DFT results

When Cr₂FeAl (space group Immm) is calculated with DFT (r2SCAN), the calculated band gap is 0.00 eV. When TiNb (space group P6̄m2) (3 + 3 superlattice) is calculated with DFT-LDA, the density of states within about 0.4 eV of the Fermi level is 1.456 states/eV per atom.